Within DFT-PBEsol, the Σ3 (22-1)/(001)[1-10] asymmetric tilt grain boundary in fcc Cu (elongated normal to the grain boundary at 0 K with transverse dimensions constrained, 42-site bicrystal of least width 2.5 Å, boundaries separated by 13 Å, 450 eV plane-wave cutoff, strain based on the clean bicrystal's length, positive values tensile) is found to have a normal component of stress at 0% extension of -0.6 GPa, a normal component of stress at 3% extension of 3.8 GPa, a normal component of stress at 6% extension of 8.6 GPa, a normal component of stress at 9% extension of 13.0 GPa, a normal component of stress at 12% extension of 16.5 GPa and a normal component of stress at 15% extension of 19.5 GPa.